Calculated properties

Calculations on trigonal Cs2PoF6 (P-3m1, no. 164) with r2SCAN yield a volume of 20.7 Å³ per atom.
Calculations on sinoite (Si2ON2) with HSE06 yield a computed band gap of 6.68 eV.
Calculations on SnIF (Pnma) with r2SCAN+rVV10 yield an energy of formation of -1.48 eV per atom.
With PBE, we obtain for hexagonal Li2RuN (P6/mmm, no. 191) a volume of 10.9 Å³ per atom.
With r2SCAN+rVV10 with independent particles and r2SCAN+rVV10's gap, where absorption reaches 1 per μm, we obtain for vacancy-ordered double perovskite Cs2TeI6 (remark: by direct transitions alone, 0.34 eV above the indirect gap) a photon energy at which absorption reaches 1 per μm of 1.80 eV.
Calculations on cubic LuB6 (Pm-3m, no. 221) with r2SCAN yield a ratio of the second-greatest to the greatest of the three principal plasma energies of 1.
Calculations on Li3Sn (Fm-3m) with r2SCAN with the coupling to phonons yield a Sommerfeld coefficient γ in r2SCAN of 4.33 mJ/(mol K²).
Calculations on rhombohedral Li8SnO6 (R-3, no. 148) with HSE06 yield a computed band gap of 5.92 eV.
With r2SCAN, we obtain for triclinic Nb3Ni2Rh4B6 (P1, no. 1) an energy of formation of -0.55 eV per atom.
Calculations on orthorhombic YAs2O4I (Amm2, no. 38) with r2SCAN+rVV10 yield a volume of 17.1 Å³ per atom.
Calculations on monoclinic Be(OH)F (Cc, no. 9) with r2SCAN, of the electrons alone, at long wavelengths yield a refractive index of 1.439 and a birefringence of 0.016.
With r2SCAN, we obtain for CaPbTi2O6 (Cmc21) a volume of 11.9 Å³ per atom.